Crystal & Symmetry & System & Theory & Result \\
\hline
chalcopyrite ZnSiP2 & I-42d & - & r²SCAN+rVV10 & maximum directional lattice thermal conductivity at 300 K from the Boltzmann transport equation with r2SCAN 28.81 W m⁻¹ K⁻¹; ΔκL/κL from natural to isotopically pure composition (r2SCAN+vdW, 300 K) 3.6 % \\
GaScO₃ & P6₃cm & - & r2SCAN meta-GGA & maximum directional lattice thermal conductivity at 300 K from the Boltzmann transport equation with r2SCAN 13.58 W m⁻¹ K⁻¹ \\
ZnMg₈N₆ & P6₃/mcm & - & r2SCAN meta-GGA & maximum directional lattice thermal conductivity at 300 K from the Boltzmann transport equation with r2SCAN 8.43 W m⁻¹ K⁻¹ \\
SnGaAgSe₄ & I4̄ & - & r²SCAN+rVV10 & maximum directional lattice thermal conductivity at 300 K from the Boltzmann transport equation with r2SCAN 2.28 W m⁻¹ K⁻¹ \\
ZnSrAs₂O₇ & P2₁/c & - & r2SCAN meta-GGA & maximum directional lattice thermal conductivity at 300 K from the Boltzmann transport equation with r2SCAN 2.56 W m⁻¹ K⁻¹ \\
BeHg₃Te₄ & I4̄2m & temperature: 300 & r²SCAN+rVV10 & maximum directional lattice thermal conductivity at 300 K from the Boltzmann transport equation with r2SCAN 0.74 W m⁻¹ K⁻¹; Tr(κL)/3 of the isotopically pure material at 300 K (BTE, r2SCAN functional) 0.70 W m⁻¹ K⁻¹; r2SCAN BTE 4ph share of heat-carrying phonon scattering at T = 300 K 34.8 %; cutoff MFP giving half of the total lattice thermal conductivity at 300 K by the BTE with the r2SCAN meta-GGA 52.5 nm; lattice thermal conductivity along the a axis at 300 K from the Boltzmann transport equation with r2SCAN 0.74 W m⁻¹ K⁻¹; component of the lattice thermal conductivity tensor along b at 300 K (DFT-r2SCAN, BTE) 0.74 W m⁻¹ K⁻¹ \\
WZ indium phosphide & - & - & r²SCAN+rVV10 & maximum directional lattice thermal conductivity at 300 K from the Boltzmann transport equation with r2SCAN 59.77 W m⁻¹ K⁻¹ \\
GaSbS₄ & P2/m & - & r²SCAN+rVV10 & maximum directional lattice thermal conductivity at 300 K from the Boltzmann transport equation with r2SCAN 8.51 W m⁻¹ K⁻¹ \\
CdCa₂As₂ & Cmc2₁ & - & r2SCAN meta-GGA & maximum directional lattice thermal conductivity at 300 K from the Boltzmann transport equation with r2SCAN 2.50 W m⁻¹ K⁻¹ \\
CdHg₂Te₂S & Cmc2₁ & - & r²SCAN+rVV10 & maximum directional lattice thermal conductivity at 300 K from the Boltzmann transport equation with r2SCAN 0.50 W m⁻¹ K⁻¹ \\
ordered CuIn₀.₅Al₀.₅Te₂ & I4̄ & - & r²SCAN+rVV10 & maximum directional lattice thermal conductivity at 300 K from the Boltzmann transport equation with r2SCAN 8.46 W m⁻¹ K⁻¹ \\
BaSm2O4 & Pnma & - & r2SCAN meta-GGA & maximum directional lattice thermal conductivity at 300 K from the Boltzmann transport equation with r2SCAN 6.24 W m⁻¹ K⁻¹ \\